Simulation summary

[HSEsol] LaYRu2Pb2Si2 (P-1, triclinic): density of states N(E) averaged over approximately EF ± 0.4 eV = 0.292 states/eV per atom, E_mix (ref. LaRuPbSi and YRuPbSi, both P21/m) = 7.849 meV per atom
[r²SCAN+SOC] Sc5HfN6 (C2/m): density of states N(E) averaged over approximately EF ± 0.4 eV = 0.122 states/eV per atom
[HSE06 hybrid DFT] NaNb3O8 (Ibam, orthorhombic) (remark: doubtful: it includes the strain energy of another functional's geometry): formation energy per atom = -2.7 eV/atom
[SCAN+rVV10] Fe2Si (P-3m1, trigonal) (remark: doubtful): density of states N(E) averaged over approximately EF ± 0.4 eV = 0.345 states/eV per atom, near-EF spin polarization = 37.13 %, largest local magnetic moment (spin contribution) = 2.759 μ_B
[DFT-LDA] VRh3 (P6_3/mmc, hexagonal), neutral Rh monovacancy (v_Rh), 24-atom cell: density of states N(E) averaged over approximately EF ± 0.4 eV = 0.872 states/eV per atom
[EV93] Ge2SSe, neutral Se monovacancy (V_Se) in a sheet, 32-atom cell: ionization potential = 4.0 eV
[r2SCAN meta-GGA] A15 W, Ta on a lattice site (Ta_W) (12-fold site), 1 in 32 (remark: doubtful: it includes the strain energy of another functional's geometry): substitution energy = 0.1 eV
[DFT (PBEsol)] GaAl2P2Sb (I-4m2, tetragonal), (100) facet, 8.0 Å film: CBM depth below vacuum = 4.3 eV
[DFT (PBEsol)] Au3AgSn3 (R-3, rhombohedral), Zn substitutional on Ag (Zn_Ag), 1 in 4: density of states N(E) averaged over approximately EF ± 0.4 eV = 0.363 states/eV per atom
[DFT (PBEsol)] La2LuScO6 (P3m1, trigonal) (remark: doubtful): harmonic average of the effective mass of holes over crystal directions = 2.385 m_e
[DFT-LDA] Sc2AgGa (P4/mmm), neutral Ag-on-Ga antisite, 32-atom cell: density of states N(E) averaged over approximately EF ± 0.4 eV = 0.851 states/eV per atom
[r²SCAN+D3(BJ)-ATM] HfPt2S6 (R-3, rhombohedral), 2D sheet, 3 layers: CBM depth below vacuum = 4.8 eV
[r²SCAN+rVV10] TlCoBiCl6 (P312, trigonal), (11-20) facet, 10.0 Å film: largest local magnetic moment (spin contribution) = 2.642 μ_B
[r2SCAN meta-GGA] Sc2TeSe (P6_3/mmc, hexagonal), (11-20) facet, 9.7 Å film: density of states N(E) averaged over approximately EF ± 0.4 eV = 0.659 states/eV per atom
[r2SCAN meta-GGA] Ga5P3As2 (Cm, monoclinic), (010) facet, 3.9 Å film: CBM depth below vacuum = 3.6 eV
[HSE06 hybrid DFT] TaNb3Ni16Al4 (P-43m, cubic): calculated bandgap energy = 0.0 eV
[r2SCAN meta-GGA] PtTe5 (Cmmm, orthorhombic), Sb substitutional on Pt (Sb_Pt), 1 in 6 (remark: doubtful): density of states N(E) averaged over approximately EF ± 0.4 eV = 0.286 states/eV per atom
[DFT (PBEsol)] ScInN2 (Pmc2_1, orthorhombic), neutral interstitial Sc (Sc_i), 32-atom cell (remark: doubtful): calculated largest Eg near the Fermi energy = 0.883 eV
[r2SCAN meta-GGA] Hf3N2O3 (Cmc21), P substituting for N (3-fold site), 1 in 8: length of lattice vector a = 3.919 Å, lattice parameter b = 10.78 Å, c lattice constant = 10.78 Å, mean dopant–neighbour distance over the 3 closest atoms = 2.504 Å, change in cell volume per atom = 1.623 %
[r2SCAN meta-GGA] Mg7In (C2/m, monoclinic), neutral N at an interstitial site (N_i), 32-atom cell: density of states N(E) averaged over approximately EF ± 0.4 eV = 0.374 states/eV per atom
[DFT (PBEsol)] Ta2O5 (Pmmn, orthorhombic), As substitutional on O (As_O) (site 1 of 3), 2.5% As: net spin magnetic moment per cell = 1 μ_B, largest local magnetic moment (spin contribution) = 0.427 μ_B
[PET-OMAD-S (machine-learned potential)] CaLaRh2 (P4/mmm), neutral La vacancy, 32-atom cell, from the pure elements: formation enthalpy = 4.1 eV
[HSE06 hybrid DFT] TaMoSi (P-62m, hexagonal), (10-10) facet, 6.0 Å film: work function = 4.6 eV
[PBEsol+D3] Cs2Sb2Al2O7 (P-3m1), Ba substituting for Cs, 1 in 6 (remark: doubtful: it includes the strain energy of another functional's geometry): substitution energy = -0.8 eV